Relaxed structures from a DFT study of interstitial O near the interface of orthorhombic Hf0.5Zr0.5O2(100) on amorphous SiO2

They can include metastable forms and reference structures, such as a clean host or a free molecule. Learned potentials proposed many of the starting structures, and made any amorphous part.

A periodic cell (Hf25O174Si37Zr25), relaxed in r2SCAN:
261
Lattice="11.3069 0 0 0.0483 11.343 0 0 0 25.8547" pbc="T T T"
O 0.708 1.051 0.037
O 2.906 5.944 0.122
O 6.703 1.104 0.229
O 4.988 7.535 0.198
O 9.307 1.941 0.257
O 0.364 6.844 0.296
O 7.259 8.881 0.268
O 4.904 4.119 0.389
Hf 3.32 9.041 0.682
Zr 9.136 4.15 0.941
Hf 1.121 5.016 0.967
Zr 11.28 8.795 0.992
Zr 2.451 1.822 1.11
Zr 4.7 5.812 1.311
Zr 6.797 10.702 1.316
Hf 5.962 2.846 1.416
Hf 8.286 7.43 1.389
Hf 10.421 0.708 1.468
O 2.923 10.975 1.639
O 10.937 3.664 1.813
O 6.652 6.221 1.842
O 1.793 8.315 1.842
O 8.714 10.873 1.88
O 4.273 1.811 2.008
O 7.739 3.42 2.447
O 0.902 1.182 2.547
O 2.054 3.476 2.489
O 9.973 8.007 2.501
O 8.949 5.678 2.577
O 4.149 8.102 2.582
O 5.453 10.306 2.643
O 11.053 10.309 2.602
O 3.234 5.677 2.665
O 6.53 1.205 2.8
O 0.711 6.051 2.946
O 5.324 4.166 3.004
O 7.502 8.677 2.964
O 3.031 10.965 3.094
O 9.793 1.701 3.171
Zr 2.447 7.421 3.59
Zr 0.287 2.957 3.651
Zr 7.101 5.213 3.661
Zr 9.25 9.752 3.689
Zr 4.779 0.719 3.78
Hf 3.458 4.167 4.029
Hf 10.339 6.378 3.989
Hf 5.624 8.696 3.962
Hf 1.136 11.01 4.049
Hf 8.001 1.899 4.062
O 5.814 6.613 4.449
O 10.331 4.305 4.54
O 1.243 8.887 4.474
O 8.091 11.162 4.571
O 9.581 8.165 5.045
O 0.46 1.386 5.099
O 7.296 3.635 5.076
O 2.757 5.894 5.126
O 5.035 10.434 5.124
O 8.487 5.908 5.222
O 3.937 8.168 5.236
O 1.762 3.597 5.255
O 10.711 10.469 5.252
O 6.169 1.361 5.358
O 4.689 4.339 5.727
O 0.2 6.59 5.719
O 6.956 8.881 5.684
O 2.474 11.145 5.67
O 9.146 2.086 5.826
Zr 2.327 1.857 6.324
Zr 9.113 4.163 6.325
Zr 4.58 6.433 6.273
Zr 0.083 8.685 6.259
Zr 6.867 10.934 6.329
Hf 8.129 7.492 6.589
Hf 3.653 9.751 6.633
Hf 10.357 0.707 6.657
Hf 5.845 2.963 6.674
Hf 1.385 5.198 6.663
O 6.438 6.286 7.105
O 1.931 8.612 7.125
O 4.151 1.79 7.187
O 10.968 4.029 7.172
O 8.69 10.887 7.204
O 0.824 1.174 7.633
O 9.899 8.01 7.644
O 7.623 3.5 7.741
O 3.16 5.719 7.702
O 5.413 10.289 7.712
O 11.043 10.266 7.827
O 8.788 5.753 7.852
O 4.285 8.046 7.859
O 6.537 1.218 8
O 2.003 3.455 7.969
O 7.517 8.616 8.338
O 5.234 4.003 8.439
O 0.762 6.318 8.351
O 3.059 10.895 8.366
O 9.771 1.812 8.456
Zr 6.945 5.282 8.926
Zr 2.514 7.486 8.89
Zr 9.226 9.785 8.906
Zr 4.762 0.696 8.994
Zr 0.192 2.946 8.977
Hf 10.221 6.48 9.191
Hf 1.215 10.885 9.156
Hf 5.704 8.764 9.312
Hf 7.933 1.989 9.373
Hf 3.426 4.101 9.379
O 5.686 6.665 9.692
O 1.21 8.819 9.651
O 10.312 4.415 9.834
O 3.535 2.023 10.015
O 8.293 11.332 9.997
O 0.639 1.27 10.132
O 9.614 8.207 10.247
O 2.727 5.884 10.28
O 5.144 10.521 10.294
O 7.299 3.76 10.427
O 8.412 6.035 10.412
O 10.719 10.437 10.375
O 3.896 8.265 10.56
O 6.192 1.508 10.662
O 1.607 3.6 10.665
O 11.319 6.6 11.033
O 7.029 9.005 10.956
O 4.662 4.353 11.081
O 2.25 10.878 11.135
O 9.164 2.262 11.169
Zr 2.18 1.597 11.543
Zr 9.044 4.333 11.511
Zr 4.452 6.463 11.477
Zr 0.153 8.723 11.461
Hf 9.99 0.462 11.686
Zr 6.748 11.011 11.718
Hf 1.23 5.32 11.886
Hf 8.246 7.611 11.851
Hf 5.897 3.087 12.137
O 6.393 6.433 12.17
O 1.848 8.273 12.301
Hf 3.361 9.571 12.332
O 10.868 4.038 12.543
O 0.268 1.522 12.623
O 8.471 11.167 12.631
O 3.011 5.847 12.869
O 9.906 8.225 12.892
O 3.465 0.986 12.995
O 8.784 5.857 13.014
O 10.98 10.376 12.964
O 5.187 10.412 13.126
O 6.072 1.307 13.179
O 7.445 3.854 13.237
O 4.624 7.792 13.212
O 1.889 3.297 13.319
Si 0.27 2.906 13.438
O 7.303 8.345 13.544
O 4.523 3.441 13.608
Si 6.12 7.294 13.59
Si 4.79 0.521 13.824
O 0.802 5.891 13.815
Si 10.347 9.316 14.034
Si 7.817 5.188 14.159
O 2.712 9.896 14.204
Si 3.16 3.526 14.431
Si 2.284 6.152 14.362
O 6.51 6.077 14.638
O 0.317 8.75 14.832
O 10.997 2.678 14.88
O 9.206 9.605 15.143
O 2.892 4.91 15.215
O 2.547 7.473 15.228
Si 1.884 8.958 15.209
O 4.729 0.645 15.453
O 2.867 2.366 15.525
O 8.705 4.938 15.48
O 0.33 0.259 15.96
Si 11.064 1.746 16.2
Si 4.081 1.797 16.428
O 9.529 7.312 16.412
O 5.096 3.064 16.613
Si 9.209 8.896 16.617
O 9.53 1.56 16.662
Si 9.432 5.727 16.708
O 1.778 9.563 16.732
O 10.836 4.99 17.046
Si 0.505 10.476 17.151
O 0.593 2.609 17.282
O 7.781 9.065 17.415
O 10.435 9.626 17.409
O 7.528 2.98 17.483
O 3.616 1.374 17.934
Si 6.048 3.462 17.857
Si 8.783 2.123 17.975
Si 11.168 3.795 18.109
O 8.633 5.514 18.075
O 6.08 5.049 18.204
O 0.68 0.003 18.497
O 8.256 0.869 18.826
O 9.841 3.085 18.756
Si 7.135 8.826 18.91
Si 7.353 5.714 18.998
O 5.551 2.605 19.14
O 0.823 4.323 19.269
O 7.311 7.281 19.298
O 5.547 9.049 19.255
Si 4.19 1.772 19.425
O 1.418 6.88 19.706
O 7.952 9.802 19.899
Si 0.369 10.954 20.021
O 0.738 9.401 20.127
Si 8.572 11.271 20.105
O 4.506 0.417 20.225
O 7.536 4.922 20.385
Si 1.251 5.403 20.364
O 10.135 11.147 20.38
O 3.31 2.636 20.494
O 3.204 8.673 20.499
Si 1.666 8.202 20.62
Si 4.803 8.752 20.689
O 1.125 0.578 21.022
O 2.656 5.04 21.061
O 5.128 4.341 21.291
O 7.85 0.632 21.368
O 5.319 7.386 21.391
Si 3.624 3.857 21.551
O 0.169 5.497 21.574
Si 6.674 4.518 21.685
Si 4.586 0.076 21.816
O 5.152 9.898 21.79
O 1.157 7.859 22.125
O 7.269 3.124 22.211
Si 1.616 0.65 22.55
Si 7.157 1.544 22.467
O 3.16 0.173 22.551
O 5.612 1.073 22.583
O 6.736 5.701 22.794
Si 0.511 6.518 22.795
Si 5.615 6.871 22.901
O 3.488 3.524 23.142
O 1.452 2.106 23.229
O 0.747 11.015 23.478
O 4.285 6.265 23.59
O 1.69 5.95 23.745
O 10.485 6.729 23.667
O 7.996 1.319 23.837
O 6.195 8.112 23.79
Si 2.577 2.738 24.251
Si 2.969 6.634 24.483
O 2.926 8.211 24.726
O 3.311 1.583 25.12
Si 0.59 10.999 25.073
Si 7.894 1.916 25.308
Si 10.246 6.456 25.261
Si 5.886 8.623 25.276
O 10.743 4.816 25.541
O 7.441 3.434 25.643
O 1.919 3.512 25.571
O 5.113 10.002 25.684
O 10.479 10.537 25.748
O 8.691 5.919 25.807
O 9.693 8.016 25.78
O 1.52 9.878 25.759

A periodic cell (Hf50O349Si74Zr50, charge +1, net moment 1 μB), relaxed in HSE06:
523
Lattice="11.3553 11.343 0 -11.2586 11.343 0 0 0 25.8547" pbc="T T T"
O -1.573 19.339 0.045
O 2.912 5.935 0.122
O 4.999 7.437 0.145
O 0.796 12.38 0.076
O -0.059 21.6 0.064
O -6.336 7.658 0.246
O 7.237 8.844 0.233
O -4.458 12.406 0.201
O 6.748 12.362 0.225
O 2.929 17.346 0.167
O 0.359 6.817 0.278
O -4.018 8.863 0.266
O 9.332 13.198 0.271
O -1.894 13.293 0.279
O 0.407 18.155 0.323
O -8.86 10.915 0.394
O -6.37 15.372 0.377
O 4.927 15.493 0.446
Hf 3.328 8.832 0.617
Zr -2.182 4.112 0.94
Hf 1.088 4.99 0.963
Zr -0.032 8.747 1.003
Zr -8.838 13.184 0.951
Zr -2.139 15.487 0.97
Hf 1.155 16.354 0.976
Hf -7.743 9.296 1.051
Zr 2.482 13.248 1.088
Zr 0.036 19.951 1.228
Zr 4.699 5.712 1.29
Zr 6.82 10.638 1.328
Zr -4.47 10.684 1.304
Zr 4.706 17.213 1.321
Hf -3.036 7.394 1.377
Hf 10.52 11.957 1.434
Hf -5.317 14.078 1.385
Hf 5.989 14.173 1.403
Hf -3.028 18.742 1.413
Hf -0.823 12.018 1.492
O 2.988 10.879 1.709
O -0.394 3.683 1.824
O 1.786 8.269 1.843
O 8.767 10.768 1.775
O -7.014 12.939 1.785
O -4.695 6.226 1.871
O -2.557 10.85 1.872
O 4.31 13.034 1.927
O -0.334 15.037 1.852
O -4.644 17.506 1.853
O 1.91 19.811 1.898
O 2.04 3.441 2.433
O -5.986 10.103 2.421
O 7.78 14.751 2.443
O 0.939 1.114 2.46
O -1.345 7.978 2.479
O -3.556 14.673 2.451
O 2.068 14.806 2.486
O -2.388 5.655 2.571
O 4.152 8.054 2.556
O -0.248 10.266 2.614
O 1.006 12.478 2.575
O -2.358 16.976 2.598
O -1.363 19.3 2.584
O 3.252 5.646 2.66
O -7.147 7.936 2.664
O 5.45 10.31 2.656
O 3.261 16.961 2.679
O -0.245 21.602 2.701
O -4.802 12.388 2.775
O 6.607 12.537 2.78
O 0.722 6.05 2.944
O -3.801 8.701 2.946
O 7.46 8.706 2.921
O 0.746 17.505 2.936
O 2.979 10.748 3.012
O -8.298 10.755 3.047
O -5.97 15.418 2.964
O 5.368 15.435 3.036
O -1.489 1.652 3.107
O -1.457 13.014 3.175
Zr 0.28 2.889 3.613
Zr 2.447 7.375 3.582
Zr -6.688 11.867 3.63
Zr 2.479 18.703 3.631
Zr -4.218 5.166 3.662
Zr -2.058 9.705 3.682
Zr 9.248 9.731 3.737
Zr 0.296 14.261 3.664
Zr -4.199 16.486 3.665
Zr 4.905 12.036 3.782
Hf 3.427 4.121 4.019
Hf -0.973 6.327 3.979
Hf -5.651 8.614 3.971
Hf 5.607 8.662 3.955
Hf -10.056 10.912 3.99
Hf 8.086 13.231 4.044
Hf -0.957 17.687 4.035
Hf 1.069 10.965 4.111
Hf -3.322 13.169 4.052
Hf 3.498 15.467 4.053
O 5.826 6.579 4.441
O -0.975 4.258 4.513
O -5.465 6.569 4.483
O 1.255 8.858 4.482
O 8.097 11.156 4.541
O -7.738 13.375 4.467
O 3.581 13.38 4.518
O -0.916 15.634 4.548
O 1.297 20.164 4.509
O -3.195 11.113 4.555
O 0.52 1.321 5.026
O -1.713 8.126 5.023
O -6.232 10.366 5.037
O 2.762 5.858 5.108
O 5.02 10.421 5.107
O 0.501 12.705 5.114
O -3.966 14.935 5.065
O 7.365 14.946 5.078
O 2.808 17.194 5.136
O -1.695 19.477 5.066
O 1.692 3.588 5.225
O -2.81 5.865 5.214
O 3.945 8.13 5.224
O -2.788 17.205 5.223
O -7.353 8.11 5.263
O -0.601 10.432 5.256
O 6.244 12.678 5.349
O 1.745 14.925 5.256
O -0.542 21.755 5.277
O -5.055 12.66 5.361
O 6.965 8.878 5.65
O 0.199 6.567 5.701
O -4.327 8.846 5.661
O -8.819 11.128 5.711
O 2.456 11.128 5.653
O -6.558 15.647 5.697
O 4.75 15.651 5.737
O 0.24 17.912 5.723
O -2.114 13.408 5.79
O 9.245 13.41 5.785
Zr -2.184 4.133 6.31
Zr 4.576 6.384 6.261
Zr 0.079 8.635 6.262
Zr -4.447 10.911 6.294
Zr 6.872 10.902 6.33
Zr -8.942 13.178 6.283
Zr 2.364 13.185 6.319
Zr -2.159 15.464 6.319
Zr 4.629 17.729 6.301
Zr 0.128 20.007 6.28
Hf -3.179 7.455 6.584
Hf -7.654 9.713 6.618
Hf 3.641 9.725 6.627
Hf 10.433 12.008 6.623
Hf -3.144 18.81 6.595
Hf 1.376 5.171 6.651
Hf -0.925 12.036 6.675
Hf -5.402 14.254 6.67
Hf 5.916 14.282 6.703
Hf 1.411 16.517 6.677
O -4.872 6.27 7.116
O 1.92 8.599 7.115
O -4.835 17.624 7.1
O 1.973 19.947 7.14
O -0.351 4.029 7.172
O -2.633 10.879 7.199
O 8.686 10.88 7.188
O -7.124 13.13 7.194
O 4.189 13.135 7.208
O -0.316 15.362 7.185
O 0.838 1.169 7.588
O -1.411 7.987 7.625
O 0.882 12.506 7.624
O -1.366 19.335 7.644
O 3.154 5.705 7.673
O -5.898 10.266 7.655
O 5.408 10.276 7.682
O -3.634 14.817 7.726
O 7.685 14.82 7.734
O 3.197 17.041 7.703
O -2.528 5.728 7.841
O 4.27 8.029 7.842
O -0.276 10.25 7.818
O -2.489 17.076 7.841
O -0.221 21.595 7.83
O 1.995 3.434 7.93
O -7.033 8.016 7.868
O -4.739 12.542 7.992
O 6.574 12.544 7.987
O 2.038 14.775 7.953
O 0.764 6.314 8.326
O -3.783 8.603 8.316
O 7.518 8.627 8.305
O 3.059 10.878 8.342
O 0.809 17.652 8.347
O -1.521 1.792 8.432
O -8.23 10.856 8.37
O -1.481 13.143 8.434
O -6.012 15.346 8.412
O 5.298 15.344 8.433
Zr -4.357 5.262 8.928
Zr 2.507 7.462 8.872
Zr -2.084 9.759 8.892
Zr 9.234 9.77 8.894
Zr -4.318 16.598 8.912
Zr 2.557 18.81 8.893
Zr 0.19 2.917 8.95
Zr -6.51 12.011 8.965
Zr 4.799 12.021 8.98
Zr 0.238 14.266 8.973
Hf -1.086 6.444 9.179
Hf -10.075 10.847 9.151
Hf 1.214 10.86 9.151
Hf -1.046 17.798 9.188
Hf 3.431 4.064 9.349
Hf -5.597 8.738 9.293
Hf 5.702 8.744 9.292
Hf -3.332 13.302 9.365
Hf 7.994 13.306 9.363
Hf 3.475 15.419 9.374
O 1.222 8.804 9.639
O -5.603 6.646 9.688
O 5.709 6.653 9.671
O 1.26 20.138 9.657
O -0.987 4.386 9.826
O -0.931 15.736 9.837
O -2.992 11.312 9.978
O 8.314 11.313 9.982
O -7.706 13.344 10.002
O 3.587 13.346 10.008
O 0.668 1.249 10.085
O 0.678 12.594 10.121
O 2.739 5.857 10.239
O -1.693 8.18 10.222
O -6.122 10.504 10.242
O -1.653 19.535 10.23
O 5.145 10.501 10.263
O 2.778 17.207 10.266
O -2.885 6.003 10.403
O -0.585 10.405 10.362
O -3.948 15.085 10.405
O 7.354 15.083 10.413
O -2.839 17.348 10.394
O -0.535 21.756 10.365
O -7.409 8.241 10.55
O 3.898 8.229 10.524
O 1.616 3.572 10.62
O -5.05 12.83 10.636
O 6.247 12.826 10.635
O 1.66 14.919 10.644
O -4.264 8.993 10.932
O 7.025 8.998 10.929
O 0.021 6.584 11
O -6.581 15.686 11.037
O 0.057 17.931 11.021
O -2.148 2.245 11.149
O -9.044 10.868 11.115
O 2.272 10.882 11.107
O -2.092 13.588 11.145
O 4.712 15.69 11.059
Zr 4.46 6.434 11.435
Zr 0.138 8.692 11.438
Zr -2.266 4.31 11.501
Zr -9.078 12.915 11.511
Zr 2.219 12.923 11.53
Zr -2.213 15.651 11.496
Zr 4.498 17.793 11.458
Zr 0.181 20.044 11.454
Zr -4.557 10.993 11.687
Zr 6.729 10.997 11.695
Hf -1.269 11.784 11.67
Hf 10.013 11.777 11.668
Hf 1.234 5.289 11.842
Hf -3.069 7.59 11.837
Hf -3.024 18.935 11.828
Hf 1.268 16.64 11.877
O 6.388 6.412 12.14
Hf -5.353 14.415 12.106
Hf 5.943 14.42 12.12
O -4.925 6.429 12.151
O 1.834 8.264 12.259
Hf 3.362 9.534 12.29
Hf -7.964 9.551 12.342
O 1.868 19.623 12.294
O -0.44 4.016 12.505
O -0.401 15.356 12.546
O 0.267 1.503 12.57
O -2.846 11.159 12.598
O 8.439 11.159 12.605
O 0.318 12.853 12.615
O 3.016 5.823 12.816
O 3.045 17.199 12.841
O -1.407 8.208 12.87
O -0.339 10.351 12.94
O -1.368 19.557 12.878
O -0.313 21.704 12.946
O -2.534 5.834 12.998
O -7.798 12.31 12.96
O 3.5 12.357 12.98
O -2.48 17.183 12.975
O -6.124 10.408 13.083
O 5.163 10.424 13.087
O -5.183 12.635 13.132
O 6.108 12.642 13.144
O -6.691 7.782 13.186
O 4.622 7.771 13.157
O -3.807 15.188 13.213
O 7.486 15.191 13.222
O 1.884 3.272 13.267
O 1.929 14.644 13.304
Si 0.269 2.88 13.392
Si 0.318 14.229 13.444
O -4.012 8.33 13.522
O 7.286 8.325 13.511
O -6.747 14.756 13.549
Si -5.198 7.287 13.568
Si 6.11 7.272 13.555
O 4.568 14.79 13.58
O 0.813 5.861 13.761
Si -6.466 11.861 13.78
Si 4.821 11.873 13.796
O 0.847 17.224 13.792
Si -0.958 9.292 14.017
Si -0.935 20.649 14.023
Si -3.51 5.186 14.147
Si -3.441 16.528 14.13
O -8.604 9.887 14.206
O 2.717 9.87 14.151
Si 2.291 6.121 14.308
Si 2.323 17.501 14.339
Si 3.155 3.499 14.379
Si 3.209 14.881 14.405
O -4.825 6.068 14.609
O -4.76 17.402 14.6
O -0.313 2.65 14.829
O 0.327 8.721 14.791
O 0.347 20.102 14.819
O -0.234 13.991 14.894
Si 1.898 8.923 15.149
O -2.077 9.591 15.142
O 9.184 9.602 15.13
O 2.893 4.881 15.161
O 2.562 7.442 15.164
O 2.948 16.266 15.183
O 2.568 18.817 15.216
Si 1.909 20.304 15.209
O -6.504 12.001 15.404
O 4.782 12.015 15.422
O -2.654 4.974 15.494
O -8.403 13.679 15.465
O 2.923 13.734 15.511
O -2.544 16.324 15.45
O -10.944 11.613 15.974
O 0.41 11.61 16.012
Si -0.265 1.756 16.171
Si -0.21 13.077 16.229
O -1.799 7.324 16.447
Si -7.168 13.153 16.363
Si 4.143 13.169 16.402
O -1.719 18.685 16.407
O -6.21 14.467 16.509
Si -2.07 8.915 16.631
O -1.756 12.87 16.645
O 9.55 12.941 16.612
O 5.145 14.443 16.599
Si -2.063 20.261 16.615
Si -1.922 5.743 16.731
O 1.821 9.52 16.666
Si -1.829 17.101 16.69
O 1.799 20.912 16.728
O -0.52 4.993 17.024
Si 0.584 10.44 17.145
O -0.447 16.335 17.053
O 0.568 2.629 17.242
Si 0.54 21.836 17.164
O 0.572 13.946 17.344
O -3.774 14.384 17.305
O -3.49 9.122 17.433
O 7.772 9.083 17.42
O -0.811 9.62 17.394
O -0.847 21.004 17.398
O 7.56 14.355 17.473
Si -5.234 14.903 17.718
Si 6.087 14.848 17.848
O -7.589 12.722 17.872
O 3.679 12.735 17.9
Si -2.58 13.493 17.884
Si 8.811 13.481 17.936
Si -0.172 3.801 18.075
O -2.69 5.531 18.119
Si -0.188 15.14 18.135
O -5.181 16.486 18.076
O -2.638 16.916 18.051
O 6.128 16.428 18.225
O 0.956 11.211 18.514
O -10.591 11.356 18.52
O -1.484 3.08 18.73
O -1.549 14.442 18.706
O 8.29 12.216 18.769
O -3.215 12.298 18.751
Si -4.203 8.878 18.898
Si 7.09 8.86 18.902
Si -3.936 17.11 18.943
Si -3.973 5.765 19.037
O -5.719 14.096 19.027
O 5.578 13.993 19.124
O 0.789 4.34 19.223
O -5.813 9.036 19.195
O 5.489 9.044 19.218
O -3.991 7.341 19.298
O 7.289 7.321 19.304
Si -7.011 13.183 19.337
Si 4.235 13.135 19.389
O 0.691 15.648 19.365
O 1.3 6.92 19.682
O 1.402 18.172 19.718
O -3.476 9.913 19.903
O 7.846 9.871 19.906
Si 0.357 10.947 19.985
O -1.203 11.216 19.984
Si -2.78 11.36 19.988
O 0.671 20.66 19.982
Si 0.361 22.228 20.015
Si 8.528 11.316 20.079
O -6.548 11.88 20.145
O 4.576 11.785 20.181
Si 1.218 5.425 20.304
O 0.607 9.403 20.3
O -3.785 16.275 20.305
O -8.183 8.68 20.429
O 3.122 8.688 20.433
O 10.083 11.131 20.355
O -7.961 14.003 20.376
Si 1.193 16.729 20.422
O -3.841 5.03 20.464
O 3.327 13.965 20.462
Si 1.597 8.201 20.636
Si -6.582 8.77 20.62
Si 4.721 8.757 20.639
Si 1.637 19.535 20.56
O 2.674 5.097 20.905
O -10.176 11.68 21.137
O 1.02 11.936 21.067
O 2.603 16.34 21.075
O 5.093 15.713 21.246
O -3.172 12.098 21.345
O 7.904 12.11 21.315
O -6.144 15.652 21.281
Si 3.583 3.884 21.432
O -6.069 7.432 21.379
O 5.217 7.394 21.358
Si 3.611 15.188 21.518
O 0.181 5.442 21.557
Si -4.598 15.877 21.633
O -6.224 9.927 21.697
O 5.066 9.896 21.746
Si -6.546 11.497 21.722
Si 6.609 15.925 21.722
O 0.177 16.892 21.678
Si 4.614 11.435 21.766
O 1.189 7.778 22.149
O 1.11 19.295 22.08
O -3.949 14.523 22.192
O 7.207 14.534 22.263
O -7.953 11.765 22.414
Si -3.956 12.94 22.435
O 3.18 11.581 22.473
Si 1.628 12.004 22.547
O -5.457 12.364 22.539
Si 7.174 12.941 22.452
Si -9.535 11.941 22.578
O 5.654 12.392 22.557
O -4.54 17.084 22.714
Si 0.507 6.446 22.788
Si 5.572 6.876 22.848
Si 0.496 17.988 22.835
O -4.8 5.731 22.868
Si -5.815 6.997 22.918
O 3.332 3.592 23.008
O 3.497 14.886 23.121
O 1.357 2.066 23.16
O 1.461 13.453 23.244
O 0.82 10.987 23.53
O 4.279 6.221 23.566
O 1.672 5.855 23.744
O -0.827 6.669 23.658
O 6.139 8.12 23.744
O -10.048 10.873 23.697
O 4.159 18.008 23.673
O -0.847 18.146 23.712
O -5.106 8.193 23.775
O -3.136 12.738 23.818
O 8.014 12.682 23.817
O 1.67 17.576 23.854
Si 2.465 2.804 24.129
Si 2.6 14.102 24.23
Si 2.955 6.551 24.445
O 2.87 8.13 24.667
Si 2.889 18.282 24.669
O -7.989 13.037 24.967
Si 0.667 10.979 25.117
O 3.344 12.974 25.118
O 2.743 19.809 25.174
Si -1.076 6.424 25.254
Si 5.869 8.572 25.251
Si -5.4 8.681 25.267
Si -10.159 11.085 25.276
Si 7.928 13.197 25.317
Si -3.291 13.261 25.305
Si -1.052 17.807 25.294
O 1.862 3.55 25.5
O -0.596 4.792 25.549
O -6.078 10.102 25.649
O 1.948 14.88 25.561
O -0.551 16.166 25.567
O 5.054 9.909 25.726
O 7.467 14.71 25.678
O -3.798 14.753 25.673
O 0.586 1.206 25.793
O -2.632 5.885 25.814
O -1.611 7.978 25.776
O -0.748 10.492 25.769
O -2.598 17.249 25.829
O 1.61 9.897 25.852
